With r2SCAN+rVV10, we obtain for a surface Ru atom (bonded to 9 Ru, and to I and Hf of the adsorbate; 0.1 Å above the adsorbate-free surface's top heavy atom; one of 2 alike) beside intact adsorbed HfI4 on bare Ru(0001) slab (areal coverage of 0.99 per square nanometer) (remark: partly dissociated, with a bond stretched by over 18%) a length of the shortest ruthenium–ruthenium bond of 2.61 Å, a longest Ru–Ru bond of 2.80 Å, a Ru–I(ads) bond length of 2.75 Å and a Ru–Hf(ads) bond length of 2.76 Å.
Calculations on vacant O site in amorphous In–Ga oxide (In:Ga = 1:5) (independent structural model 5 with 180 atoms) with r2SCAN (remark: a learned potential made the glass; not checked against measurements) yield a mean ΔE over all O sites (local relaxation only, reference: most stable form found), charge +2 of 1.81 eV and a site-to-site standard deviation of the energy across all O sites, charge state +2, local relaxation only of 0.62 eV.
Calculations on the surface reaction Si3H8(a) → SiH3SiHSiH3(a) + H(a) on the Si termination of hexagonal MoSi2(10-11) with rev-vdW-DF2 (remark: not checked against measurements) yield a reaction energy relative to isolated adsorbed species, without coadsorbate interactions of -1.16 eV.
Calculations on the reaction La-O + H2O → La-OH + H-O of one molecule with one La-O bond in LaAlO3 glass (at one 2.5 Å bond picked as typical, with the attacked La bonded to 8 O, and the leaving O to 1 Al and 3 La at angles of 92°, 98° and 104° to the bond, in the product) with r2SCAN+rVV10 (remark: a learned potential made the glass; other bonds change too; the attacked bond doesn't fully break) yield a La–O distance for the scissile bond (attacked to departing atom) of 2.99 Å, a La(attacked)–O(molecule) distance of 2.41 Å, a r(O_mol···H_transferred) of 3.75 Å and a leaving O–transferred H separation of 0.99 Å.
With r2SCAN+rVV10, we obtain for CF2 on O-precovered Mo(110) (half monolayer, threefold hollows, 2×1 periodicity) (0.89 intact molecules per nm²) a distortion energy of the surface on adsorption of 0.18 eV, a distortion energy of the adsorbate, E_dist,ads of 0.29 eV, an E_int between the deformed adsorbate and surface of -2.83 eV, a nonlocal vdW term of the adsorption energy of -0.27 eV, a change in vibrational zero-point energy (ZPE) due to adsorption of 0.06 eV and a highest adsorbate harmonic frequency of 1086 cm⁻¹.
With optB88-vdW, we obtain for SiH4 adsorbed on bare C54-TiSi2(001) (coverage 0.64 per nm², intact) (remark: the slab relaxes otherwise than in r2SCAN+rVV10; the thin slab distorts; the surface is metastable, as it has a lower form) a minimum Si-Ti distance between adsorbate Si and surface Ti of 2.65 Å.
With r2SCAN with HSE06 band edges, we obtain for hafnium incorporated on the silicon sublattice (HfSi) in alpha-trisilicon tetranitride (space group P31c) (Wyckoff position 6c, coordinated by 4 N at an average distance of 1.74 Å) (remark: spin-orbit coupling matters here, and is left out; less sure for a partly filled d or f shell; the host's gap may be too narrow) a (0/−1) acceptor level above the valence band of 5.31 eV and a (0/−1) acceptor level below the conduction band of 0.83 eV.
Calculations on the gas-phase dissociation In(vinyl)3 → In(vinyl)2 + C2H3 with r2SCAN-D4//ωB97X-D3(BJ) (remark: not checked against measurements) yield a bond dissociation energy at 0 K of 2.78 eV.
With RPBE//r2SCAN+rVV10, we obtain for the reaction SnH4(g) + H* → SnH3* + H2(g) (exchange with a surface group; the two bonds swap partners) at a surface Ge atom on H-passivated Ge(111) (surface supercell of 1.25 nm²) (remark: not checked against measurements; other bonds change too; the product isn't quite the equation's) an energy of the separated products relative to the separated reactants of 0.56 eV, a reaction energy from separated reactants to adsorbed products, before desorption of 0.56 eV and an energy needed to release the adsorbed product into the gas phase of 0.00 eV.
With r2SCAN+rVV10, we obtain for gadolinium incorporated on the cadmium sublattice (GdCd) in wurtzite cadmium(II) selenide a Bader charge of the Gd atom in charge state +1 of 1.85 e.
With PBE0-D4//rev-vdW-DF2, we obtain for solid Al(C7H9N)Cl3 (C7H9N has SMILES Cc1cncc(C)c1) (molecular crystal, space group P-1, 2 formula units per primitive cell, hypothetical packing copied from the Ga analogue) (remark: the same calculation in rev-vdW-DF2 missed its lab check on differences between like compounds; melting and decomposition are ignored; this method overstates metal-organics' vapor pressures, on average over tenfold; a very soft mode may overstate the entropy and pressure) a log10 of the 25 °C saturation vapor pressure in Pa of -2.8, a log10 of the 100 °C saturation vapor pressure in Pa of 1.1, a log10 of the 150 °C saturation vapor pressure in Pa of 2.9, a log10 of the 200 °C saturation vapor pressure in Pa of 4.4 and a subl. temp. (VP = 1 mmHg) of 399 K.
Calculations on gaseous AgCl(CO)⁻ (doublet, anion of: carbonylchlorosilver) with ωB97X-D3(BJ) yield a harm. freq. (mode 1/6, ascending) of 63 cm⁻¹, a harm. freq. (mode 2/6, ascending) of 73 cm⁻¹, a harm. freq. (mode 3/6, ascending) of 238 cm⁻¹, a harm. freq. (mode 4/6, ascending) of 266 cm⁻¹, a harm. freq. (mode 5/6, ascending) of 368 cm⁻¹ and a harm. freq. (mode 6/6, ascending) of 1826 cm⁻¹.
Calculations on a Zn atom (bonded to 5 O at 1.93 to 2.26 Å) in InGaZnO4 (amorphous, low density, 5.53 g/cm³) (quenched structure 5, no defects) with HSE06 on r2SCAN geometries (remark: such values missed their lab check; a learned potential made the glass) yield a zinc-67 quadrupolar coupling C_Q of 25.0 MHz.
With PBEsol + Landauer transport, we obtain for H at the Σ3(112)[1-10] symmetric tilt GB in fcc Cu (interstitial segregant, 1.6 atoms/nm² of boundary) (remark: the same calculation in r2SCAN missed its lab check on pure metals' clean boundaries; may not be converged) a ΔγGB (specific resistance change from the clean GB) of 0.039 fΩ m², a specific resistance (resistance × area) of 0.143 fΩ m², a mean electron reflectance of 13.9 % and a ballistic Landauer conductance per unit area of 0.9714 ×10¹⁵ S/m².
With scalar-relativistic MP2, we obtain for the selenium–bromine neutral-atom pair in isolation (head-on impact, CM-frame energies, lowest electronic state obtained) (remark: not checked against measurements) an apsis of the collision at 1000 eV of 0.612 Å.
With PBEsol, we obtain for pseudomorphic Pt/Ag(100) (remark: the same calculation in r2SCAN+rVV10 missed its lab check on wetting) an energy cost per film atom of growing monolayer 1 from strain-free bulk metal (negative when wetting is favoured) of 0.68 eV, a formation energy per atom of monolayer 2 relative to the unstrained bulk metal of 0.07 eV, a formation energy per atom of monolayer 3 relative to the unstrained bulk metal of -0.03 eV, a change in surface free energy from the first ML at 0 K, with the metal chemical potential set to the bulk metal of 1.32 J m⁻² and an energy per film atom to move the first monolayer from on top of the substrate to just below its top layer of -0.58 eV.
Calculations on a free-standing (100) film of 6 cation layers cut from polar orthorhombic (Pca21) ZrO2 (polar axis c, at -1.5% biaxial strain, bare) with r2SCAN+rVV10 (remark: not checked against measurements) yield an avg. cation Bader charge, cation layer no. 1 from surface, avg. of both faces of 2.60 e, an avg. cation Bader charge, cation layer no. 2 from surface, avg. of both faces of 2.67 e and an avg. cation Bader charge, cation layer no. 3 from surface, avg. of both faces of 2.67 e.
Calculations on the monoclinic P21/c phase of ZrO2 with 6.25% of its cations replaced by Y, one adjacent cation plane after another along the c axis of the polar phase, and 1.56% of its O atoms removed for charge neutrality (Zr30Y2O63 cell at its equilibrium lattice parameters) with r2SCAN+rVV10 yield a density ρ of 5.743 g/cc and an effective polar phonon frequency of 345 cm⁻¹.
Calculations on N-substituted 3C-SiC (F-43m, 1.56% of the Si sublattice, dopant concentration 7.6×10²⁰ cm⁻³) (non-SOC calculation, ordered array of charge-neutral dopants, undoped r2SCAN cell parameters, dopant point group 3m) with LAK on r2SCAN geometries (remark: not checked against measurements) yield a change in energy with doping of the lowest level split from the top of the valence band, for minority spin of -0.192 eV, a minority-spin spectral weight of the lowest VBM sublevel of 19 %, a minority-spin VB edge shift (doped − undoped), second-lowest split level of -0.002 eV, a minority-spin spectral weight carried by the second-lowest level arising from the splitting of the valence band maximum (VBM) of 65 %, a shift on doping of the third-lowest level into which the valence band edge splits (minority spin) of 0.573 eV and a spectral weight of the third-lowest level into which the valence band edge splits (minority spin) of 13 %.
Calculations on wurtzite AlN with 33.3% In on the cation sublattice ((0001) epitaxial film, biaxial strain of -3%, alloy modelled by one Al32In16N48 SQS, spatially uniform P reversal passing through hexagonal BN-like layers) with r2SCAN (remark: not checked against measurements) yield an energy barrier for polarization reversal of 671.5 meV per formula unit, an E_reversed − E_initial (dopants fixed in place) of -0.2 meV per formula unit and a half of the polarisation reversal 2P_s along the c-axis of 139.3 μC/cm2.
With PBEsol ΔSCF on r2SCAN+rVV10 geometries, we obtain for a surface Al atom (bonded to 5 O, and to F of the adsorbate; 1.8 Å below the adsorbate-free surface's top heavy atom) beside intact adsorbed SF4 on Al2O3 (amorphous, 7.2 surface OH per nm²) (areal coverage of 0.90 per square nanometer) (remark: its lab check passed, but had no case like this; one small patch, and a learned potential made the glass; the surface is metastable, as it has a lower form; partly dissociated, with a bond stretched by over 18%; its calibration, in a metal, may not carry over; at best metastable, as a reacted form is lower) a binding energy Eb of the aluminum 2p3/2 level with respect to the vacuum level of the surface without adsorbates (calibrated to one measured line) of 79.73 eV.
Calculations on an O atom (bonded to 4 In; 2.39 Å from the defect) at an O vacancy holding two H (charge 0; as two H on metals; the missing O was bonded to 1 In, 1 Ga and 1 Zn; nearest metals Zn at 1.5 Å, Ga at 2.0 Å, In at 2.2 Å, Ga at 2.8 Å and Zn at 3.7 Å) in amorphous In-Ga-Zn oxide (In:Ga:Zn = 2:1:1) with r2SCAN (remark: such values missed their lab check; a learned potential made the glass) yield a C_Q(¹⁷O) of 2.71 MHz and a ηQ of 0.42.
Calculations on the etch step (*O)2SiF2 + Cl2(g) → (*O)SiClF2 + *OCl (Cl2 breaking the Si-O back bond) on α-quartz SiO2(0001) with 9.7 geminal silanols per nm² (1.44 nm² cell) with transition-state theory on HSE06-D3(BJ)//r2SCAN+rVV10 (remark: r2SCAN+rVV10 missed its lab check on barriers; a lower path may exist) yield a base-10 logarithm of the reaction rate in s⁻¹ per unoccupied site, starting from the gaseous reactant at 1 Torr and 25 °C of -44.6, a base-10 logarithm of the reaction rate in s⁻¹ per unoccupied site, starting from the gaseous reactant at 1 Torr and 250 °C of -24.7, a base-10 logarithm of the reaction rate in s⁻¹ per unoccupied site, starting from the gaseous reactant at 1 Torr and 600 °C of -14.0, a log10 k (k in s⁻¹, reaction from the adsorbed state, 25 °C) of -39.8, a log10 k (k in s⁻¹, reaction from the adsorbed state, 250 °C) of -17.9 and a log10 k (k in s⁻¹, reaction from the adsorbed state, 600 °C) of -6.3.
With HISS, we obtain for a Si dangling bond (backed by two N and one O) with added F near the interface of Si4O5N2 on Si(001) (4.1 Å into the amorphous Si4O5N2 from interface 1) (remark: one site in one model; shallow levels aren't counted; a lower structure may be missing) a stable defect charge state q from VBM to CBM of Si of 0.00 e.
With HSE06 ΔSCF on r2SCAN geometries, we obtain for molybdenum incorporated on the silicon sublattice (MoSi) in 4H-carborundum (space group P63mc) (4H polytype, charge +2, on the Si site with 4 C at 1.89 to 1.90 Å, atom: Mo with 4 C at 1.94 to 1.96 Å, part of the defect) (remark: such values missed their lab check, which had only other elements) a Mo 3d BE shift referenced to the Mo_i defect with charge 0 of 5.00 eV.
With r2SCAN+rVV10//rev-vdW-DF2, we obtain for skutterudite rhodium triphosphide (remark: not checked against measurements) a formation energy (from solid Rh and black phosphorus) of -0.67 eV atom⁻¹.
Calculations on gaseous InF2(C2H4) (name: (ethylene)difluoroindium) with ωB97M-V//ωB97X-D3(BJ) (remark: not checked against measurements) yield an adiabatic EA with the anion optimized to a complex of weakly interacting fragments of 2.98 eV.
Calculations on gaseous BH3(OMe2)⁺ (doublet, cation of: (dimethyl ether)trihydridoboron) with ωB97X-D3(BJ) yield a Hirshfeld charge q(B) of 0.17 e, a minimum Hirshfeld atomic charge among terminal H atoms on the central B of -0.02 e, a highest Hirshfeld charge on a terminal H atom bonded to the central B of 0.09 e, a Hirshfeld charge on the dimethyl ether ligand of 0.67 e, a spin population (Hirshfeld) of the boron atom of 0.37 and a lowest Hirshfeld spin population among terminal H ligands on the B center of 0.01.
With r2SCAN+rVV10//rev-vdW-DF2, we obtain for Ir(C2H4)2Cp adsorbed on Si-terminated IrSi(011) (axes b < a < c) (remark: the same calculation in rev-vdW-DF2 missed its lab check; an adsorbed state has a lower form, perhaps behind a barrier) a formation energy (against Ir(C2H4)2Cp(g)) of -1.41 eV and an E_form (ref. Ir(s), CH4(g), H2(g)) of 10.53 eV.
Calculations on gaseous cyclo[CH(SiH3)CHCHCHCH] (10 Pa in a N2 background of 100 Pa) with unimolecular rate theory on r2SCAN-D4//PBE0-D3(BJ) (remark: the same calculation in ωB97M-V missed its lab check on main-group rates; faster routes may be missing) yield an upper bound on the total one-step unimolecular decomposition rate constant, as log10(k/s⁻¹), at 100 °C of -18.9, an upper bound on the total one-step unimolecular decomposition rate constant, as log10(k/s⁻¹), at 200 °C of -11.0, an upper bound on the total one-step unimolecular decomposition rate constant, as log10(k/s⁻¹), at 300 °C of -5.8, an upper bound on the total one-step unimolecular decomposition rate constant, as log10(k/s⁻¹), at 400 °C of -2.2 and a T(k_tot,upper = 0.01 s⁻¹) for one-step unimolecular decomposition of 405 °C.
With r2SCAN, we obtain for N on Si's site next to N on Si's site in diamond cubic Si (space group Fd-3m) (charge 0, D3d symmetry, local vibrational mode: the 2nd highest of 2, shared by the defect's N and N, 2-fold degenerate) a harmonic isotopic shift on replacing both ¹⁴N atoms of the defect with ¹⁵N of -17.8 cm⁻¹.
With PBEsol on HSE06 geometries, we obtain for the model's 18 O atoms bonded to three In in the amorphous In2O3 in a stack of amorphous HfO2 on amorphous In2O3 (remark: atoms' shifts narrowly missed their lab check; one small model of the interface) a mean initial-state O 1s BE shift vs. the mean line inside the a-In2O3 of -0.30 eV, a minimum initial-state ΔBE(O 1s) vs. mean line in the a-In2O3 interior of -0.84 eV and a maximum initial-state O 1s binding energy minus the corresponding average inside the amorphous In2O3 of 0.07 eV.